Simulation summary

formula	space group	system	functional	remark	result	observed
HfB	R-3m, No. 166	-	r²SCAN	-	shear modulus 117 GPa; Young's modulus 289 GPa	-
MnCoB3	Cmcm	(131) surface	PET-MAD, on structures that it relaxed and DFT didn't	on (131), with the saddle 0.12 eV below the gas	barrier to splitting gaseous H2 by a learned potential, which relaxed the structures 0.00 eV	-
SrPt3Cu2	P6/mmm, No. 191	-	r²SCAN	-	volume 17.4 Å³ per atom	-
Ra3Lu4O9	R-3, No. 148	-	r2SCAN+rVV10	-	shear modulus 62 GPa; Young's modulus 159 GPa	-
Li2NiSiO4	Pmn2_1, No. 31	-	r²SCAN	-	density 3.44 g/cm³; energy above competing phases 41 meV/atom; cohesive energy 5.28 eV/atom	-
B82-Zr2Al(21-30) surface	P6_3/mmc, No. 194	-	r²SCAN	-	work function 3.84 eV	-
α-SnS	Pnma	-	optB86b-vdW	-	calculated band gap 0.78 eV	band gap 1.1 eV (herzenbergite, indirect)
Li2Mn3I8	R-3m	-	r2SCAN+rVV10	-	shear modulus 9 GPa; Young's modulus 23 GPa	-
MgO2	Pa-3, No. 205	P at the O position	the study of a defect (r2SCAN, along one configuration coordinate)	-	width of the defect's emission band at half its height, at 300 K 0.68 eV; defect's Huang-Rhys factor 24.3	-
Ta4Nb7AsO28F4(021) surface	Cmm2, No. 35	-	r²SCAN	-	surface energy 0.60 J/m²	-
Na32Mn7SnO32	P1, No. 1	-	r2SCAN+U	-	volume 13.5 Å³ per atom	-
Ge2Te3	P-31c, No. 163	-	r²SCAN	-	shear modulus 7 GPa; Young's modulus 18 GPa	-
Pr5Eu	Cmmm, No. 65	-	r²SCAN	4f moments left out	largest atomic moment 7.20 μB; magnetisation 0.40 T; size of the spin polarisation at Fermi level 43 %; lead of parallel spins over the best other order 50 meV per magnetic atom	-
GeAsSe	P222_1, No. 17	-	r2SCAN+rVV10	-	shear modulus 17 GPa; Young's modulus 41 GPa	-
Ti3GeO8	P2/m, No. 10	-	HSEsol	-	formation energy -2.91 eV per atom	-
Ho2Mn2O7	Fd-3m, No. 227	-	r2SCAN+rVV10	-	density 7.68 g/cm³; energy above competing phases -63 meV/atom	-